Cd4HfSn3O12 in P-1 / SevenNet-0 (machine-learned potential) / E_form -1.73 eV/atom
AlCd2AgS4 in #121 / PET-OMat-S (machine-learned potential) / E_form -0.71 eV/atom
K2NiF4-type Ca2SiO4 / r2SCAN meta-GGA / E_form -3.17 eV/atom [experiment: Ca2SiO4 (phase not stated): formation enthalpy = -538 kcal/mol (298 K)]
GaInAs2 in #121 / MACE-MPA-0 (machine-learned potential) / E_form -0.28 eV/atom
Al4Ni3Co3Ta2 in #139 / TM (remark: doubtful: it includes the strain energy of another functional's geometry) / E_form -0.47 eV/atom
RuZr5 in #123 / PET-OMAD-S (machine-learned potential) / E_form -0.19 eV/atom
Al8As3PSb4 in #166 / HSE06 hybrid DFT (remark: doubtful: it includes the strain energy of another functional's geometry) / E_form -0.13 eV/atom
GaMn2W in #123 / PET-OMat-S (machine-learned potential) / E_form -0.09 eV/atom
Ni9Fe2Mn in #65 / r2SCAN meta-GGA / E_form -0.16 eV/atom
GaAl3Cu4Se2Te6 in #1 / MACE-MPA-0 (machine-learned potential) / E_form -0.38 eV/atom
Al4AuPtBa2 in #38 / SG4 (remark: doubtful: it includes the strain energy of another functional's geometry) / E_form -0.61 eV/atom
SrCoRh4P2 in Immm / PET-OMat-S (machine-learned potential) / E_form -0.65 eV/atom
InIrZrMg in #216 / MACE-MPA-0 (machine-learned potential) / E_form -0.43 eV/atom
AuCa2Ge2 in #12 / r2SCAN meta-GGA / E_form -0.77 eV/atom
Sn2In4Ag2Au3Cu in #42 / r2SCAN meta-GGA / E_form -0.12 eV/atom
Pb3SeTe2 in C2/c / r2SCAN meta-GGA / E_form -0.55 eV/atom